Computed values

Q: What does GGA-PBEsol give for the (001) surface plane of BaO4W (P2_1/m, monoclinic) (14.6-Å-thick slab)?
A: The E_surf is 0.31 J m⁻².

Task: estimate the r²SCAN result for the (010) surface plane of Mo2V (Cmcm, orthorhombic) (19.5-Å-thick slab).
Answer: vacuum work function 4.58 eV

Task: estimate the HSE result for neutral V_Br (3-fold site) in Br5Cs2ITh (I4mm, tetragonal) (relative to the pure elements, supercell of 36 atoms).
Answer: defect formation energy 3.94 eV

Q: What does r²SCAN give for the (110) surface plane of HfMn2Nb (Fm-3m, cubic) (8.7-Å-thick slab)?
A: The total magnetic moment per atom is 0.60 μB per atom.

Q: What does DSH give for Ni_Si in O3SiZn (Ibam, orthorhombic) (1 out of 8)?
A: The calculated HOMO-LUMO gap is 3.569 eV, the total spin moment per cell is 4 μB and the largest on-site spin moment is 2.400 μB.

Task: estimate the r²SCAN result for the (010) surface of V5Ge (Cmmm) (12.2 Å film).
Answer: density of states within about 0.2 eV of the Fermi energy 1.049 states/eV per atom

Q: What does r2SCAN+SOC give for GaPdY2 (P4/mmm, tetragonal)?
A: The mean atomic volume is 22.1 Å3/atom.

Task: estimate the r2SCAN+D3(BJ) result for neutral V_W (site 1 of 2) in S8TaW3 (Imm2, orthorhombic) (24-atom simulation cell).
Answer: density of states within about 0.4 eV of the Fermi energy 0.334 states/eV per atom

Q: What does GGA-PBEsol give for the (100) surface plane of O4SiZn2 (I-42m, tetragonal) (9.4-Å-thick slab)?
A: The E_vac − E_VBM is 7.77 eV.

Task: estimate the r²SCAN result for Fr4HfTe4 (I-42m).
Answer: direction-averaged hole mass m_h (harmonic mean) 1.544 m0

Q: What does GGA-PBEsol give for the (010) surface plane of As6Sc5Ti (C2/m, monoclinic) (11.4-Å-thick slab)?
A: The vacuum work function is 3.94 eV.

Task: estimate the r²SCAN result for zincblende MgS.
Answer: lattice constant a 5.662 Å
Measurements on it find a = 5.62 Å (zincblende).

Q: What does r²SCAN give for neutral V_Al in ordered Ga0.75Al0.25P (P-1, triclinic) (32-atom simulation cell) (remark: doubtful: the moment doesn't fit the electron count, so bands are partly filled on this k-mesh)?
A: The total spin moment per cell is 0.559 μB and the largest on-site spin moment is 0.101 μB.

Task: estimate the GGA-PBEsol result for the (10-10) surface plane of Al3Ca3Sn2Zn (P-62m, hexagonal) (12.6-Å-thick slab).
Answer: vacuum work function 3.13 eV

Task: estimate the LAK result for a nanosheet of O4Sn3Zn (remark: doubtful).
Answer: CBM depth below vacuum 2.24 eV

Task: estimate the WC result for the (110) surface plane of FePt2Zn (P4/mmm, tetragonal) (9.8-Å-thick slab).
Answer: total magnetic moment per atom 0.86 μB per atom